First-principles data

reaction cyclo[C(CCH)CCHCHCH]* → cyclo[C(C)CCHCHCH]* + CH* on Ni/Si-terminated NiSi(111)
functional: optB88-vdW//rev-vdW-DF2
remark: the same calculation in rev-vdW-DF2 missed its lab check; a much lower path may exist
activation barrier from the adsorbed reactant: 2.09 eV

transfer of one N(CH3)2 ligand from adsorbed Mo(N(CH3)2)2 to the Mo(110) surface (leaving adsorbed Mo(N(CH3)2))
functional: optB88-vdW//rev-vdW-DF2
remark: the same calculation in rev-vdW-DF2 missed its lab check
activation barrier from the adsorbed reactant: 0.99 eV

Ru(CH3NC(CH2)NCH3)* → Ru* + CH3NC(CH2)NCH3* on Ru(10-11)
functional: rev-vdW-DF2
remark: this method missed its lab check
activation barrier from the adsorbed reactant: 0.76 eV

dissociation of adsorbed H2 into 2 adsorbed H atoms on Rh(111) at a Cl precoverage of 7.0 nm⁻², 1.01 nm² cell
functional: rev-vdW-DF2
remark: this method missed its lab check on clean surfaces' barriers
activation barrier from the adsorbed reactant: 0.19 eV
reverse activation barrier from the separately adsorbed products: 0.65 eV
energy of the transition state relative to the gas-phase reactant: 0.17 eV

reaction Ir(MeCp)(cod)* → Ir(MeCp)* + cod* on Ir(111), cod: 1,5-cyclooctadiene
functional: optB88-vdW//rev-vdW-DF2
remark: the same calculation in rev-vdW-DF2 missed its lab check; DFT didn't follow the whole path
activation barrier from the adsorbed reactant: 1.69 eV
energy of the transition state relative to the gas-phase reactant: 0.32 eV

elementary step Mo(HBr)(NH2)Br2* → Mo(NH2)Br2* + HBr* on the Mo/N termination of β-Mo2N(001)
functional: optB88-vdW//rev-vdW-DF2
remark: the same calculation in rev-vdW-DF2 missed its lab check
activation barrier from the adsorbed reactant: 0.43 eV

dissociation of adsorbed SiH3N(CH3)2 into adsorbed N(CH3)2 and SiH3 on the Si-terminated (112) surface of tetragonal MoSi2
functional: RPBE//rev-vdW-DF2
activation barrier from the adsorbed reactant: 0.41 eV
energy of the transition state relative to the gas-phase reactant: 0.19 eV

the reaction N(CH3)3* → CH3N(CH2)CH3* + H* on Al-terminated Al3Ti(110)
functional: optB88-vdW//rev-vdW-DF2
remark: the same calculation in rev-vdW-DF2 missed its lab check
activation barrier from the adsorbed reactant: 1.63 eV
energy of the transition state relative to the gas-phase reactant: 0.53 eV

*CFO → *CO + *F over Co(0001)
functional: RPBE//rev-vdW-DF2
activation barrier from the adsorbed reactant: 0.29 eV

the reaction Al(N(CH3)2)(acac)* → Al(acac)* + N(CH3)2* on Al/Ni-terminated NiAl(110), acac: acetylacetonate
functional: optB88-vdW//rev-vdW-DF2
remark: the same calculation in rev-vdW-DF2 missed its lab check
activation barrier from the adsorbed reactant: 1.24 eV